DFT results

1. tetragonal ScNi$_{2}$As$_{2}$ in P4/nmm: r2SCAN meta-GGA occupation n_3d per Sc atom 1.9, centroid of the occupied Sc 3d PDOS (E$_{F}$ = 0) -2.43 eV, occupation n_3d per Ni atom 8.9, centroid of the occupied Ni 3d PDOS (E$_{F}$ = 0) -2.34 eV, occupation n_4s per As atom 1.6, centroid of the occupied As 4s PDOS (E$_{F}$ = 0) -12.17 eV